Q: What does vdW-DF-cx give for RbSr3AsSe2 (P4/mmm)?
A: The lowest zone-center optical phonon frequency (negative if imaginary) is 25.27 cm⁻¹.

Q: What does PET-OMAD-S (machine-learned potential) give for γ-TiCu (P4/nmm)?
A: The lowest zone-center optical phonon frequency (negative if imaginary) is 176.2 cm⁻¹.

Q: What does DFT-PBEsol give for an ultrathin sheet of GaInSe2 (isotropic in-plane strain of +4.8%)?
A: The lowest zone-center optical phonon frequency (negative if imaginary) is 42.85 cm⁻¹.

Task: estimate the DFT-PBEsol result for Hg2Th (#194) (under biaxial strain of -3.6% in the (10-10) plane, other dimensions fixed).
Answer: lowest zone-center optical phonon frequency (negative if imaginary) 59.80 cm⁻¹

Task: estimate the PBE+D3(BJ) result for Al2Se2ClBr (#25) (+2.4% biaxial strain parallel to (001)).
Answer: lowest zone-center optical phonon frequency (negative if imaginary) 70.25 cm⁻¹, mean clamped-ion dielectric constant 5.649 and directionally averaged long-wavelength refractive index 2.377

Task: estimate the DFT-PBE result for a sheet of GeSSe (on the lattice of SnSSe).
Answer: lowest zone-center optical phonon frequency (negative if imaginary) 113.3 cm⁻¹

Q: What does DFT-PBEsol give for TaAu (#123) (keeping the AuCu lattice)?
A: The lowest zone-center optical phonon frequency (negative if imaginary) is 174.6 cm⁻¹.

Q: What does PET-OMat-S (machine-learned potential) give for Cu2InGaO4 (P-3m1) (+2.4% biaxial strain in the (10-10) plane)?
A: The lowest zone-center optical phonon frequency (negative if imaginary) is 47.19 cm⁻¹.

Task: estimate the DFT (LDA) result for Pb2GeSi5 (#8).
Answer: lowest zone-center optical phonon frequency (negative if imaginary) 41.09 cm⁻¹

Q: What does DFT (LDA) give for NiIrSi4 (#123)?
A: The lowest zone-center optical phonon frequency (negative if imaginary) is 130.6 cm⁻¹.

Task: estimate the DFT-PBEsol result for an ultrathin sheet of Ge2SSe (+4% uniaxial strain along the shortest lattice vector).
Answer: lowest zone-center optical phonon frequency (negative if imaginary) 24.49 cm⁻¹

Q: What does MACE-MPA-0 (machine-learned potential) give for CuNa3I4 (#215)?
A: The lowest zone-center optical phonon frequency (negative if imaginary) is 25.77 cm⁻¹.

Task: estimate the PET-OMat-S (machine-learned potential) result for GaB2Al3P6 (#157).
Answer: lowest zone-center optical phonon frequency (negative if imaginary) 110.8 cm⁻¹

Q: What does DFT-PBE give for Al2PSb (P3m1)?
A: The lowest zone-center optical phonon frequency (negative if imaginary) is 69.57 cm⁻¹.

Q: What does SevenNet-0 (machine-learned potential) give for RuLiN (#186) (+1.6% biaxial strain parallel to (0001))?
A: The lowest zone-center optical phonon frequency (negative if imaginary) is 33.59 cm⁻¹.

Task: estimate the DFT-PBEsol result for ThNiSn (F-43m).
Answer: lowest zone-center optical phonon frequency (negative if imaginary) 148.1 cm⁻¹

Q: What does MACE-MPA-0 (machine-learned potential) give for InGa2As3 (Imm2) (+1% biaxial strain in the (010) plane, other dimensions held)?
A: The lowest zone-center optical phonon frequency (negative if imaginary) is 60.64 cm⁻¹.

Q: What does DFT-PBE give for GeSi7 (#215) (uniaxial [111] strain of -2%)?
A: The lowest zone-center optical phonon frequency (negative if imaginary) is 114.5 cm⁻¹.

Q: What does PET-OMat-S (machine-learned potential) give for MgCu2-type Al2Sc (+1.5% biaxial strain parallel to (001))?
A: The lowest zone-center optical phonon frequency (negative if imaginary) is 154.1 cm⁻¹.

Task: estimate the DFT-PBEsol result for NaKI2 (#166) (+3% biaxial strain parallel to (0001)).
Answer: lowest zone-center optical phonon frequency (negative if imaginary) 50.42 cm⁻¹

Task: estimate the MACE-MPA-0 (machine-learned potential) result for Pd3PtGe2Si2 (Pm).
Answer: lowest zone-center optical phonon frequency (negative if imaginary) 61.05 cm⁻¹

Q: What does DFT-PBE give for Ru3ZrC (#221) (pressurized to 4 GPa)?
A: The lowest zone-center optical phonon frequency (negative if imaginary) is 158.2 cm⁻¹.

Task: estimate the DFT-PBEsol result for InAl3 (#139) (+2% biaxial strain parallel to (001)) (remark: doubtful: the k-mesh, or the interpolation on it, may be too coarse).
Answer: lowest zone-center optical phonon frequency (negative if imaginary) 132.4 cm⁻¹

Q: What does DFT-PBEsol give for SnZrO4 (#65)?
A: The lowest zone-center optical phonon frequency (negative if imaginary) is 116.0 cm⁻¹.

Q: What does DFT (LDA) give for Co2IrTa (#123)?
A: The lowest zone-center optical phonon frequency (negative if imaginary) is 130.2 cm⁻¹.

Q: What does DFT-r2SCAN give for SnS2 (#122)?
A: The lowest zone-center optical phonon frequency (negative if imaginary) is 75.55 cm⁻¹.

Q: What does SevenNet-0 (machine-learned potential) give for Hg8Te3Se2S3 (#99)?
A: The lowest zone-center optical phonon frequency (negative if imaginary) is -46.11 cm⁻¹.

Task: estimate the MACE-MPA-0+D3(BJ) (machine-learned potential) result for SrSc2B2O7 (R32).
Answer: lowest zone-center optical phonon frequency (negative if imaginary) 31.41 cm⁻¹

Task: estimate the DFT-PBEsol result for AlGa2N3 (#156).
Answer: lowest zone-center optical phonon frequency (negative if imaginary) 121.5 cm⁻¹ and mean clamped-ion dielectric constant 5.410

Q: What does MACE-MPA-0 (machine-learned potential) give for SrPbSi2O6 (P4/mmm)?
A: The lowest zone-center optical phonon frequency (negative if imaginary) is 87.26 cm⁻¹.

Task: estimate the WC result for CaC2-type LaC2 (uniaxial [001] strain of +0.8%).
Answer: lowest zone-center optical phonon frequency (negative if imaginary) 299.1 cm⁻¹

Task: estimate the DFT-PBE result for GaY3N4 (#166).
Answer: lowest zone-center optical phonon frequency (negative if imaginary) 45.20 cm⁻¹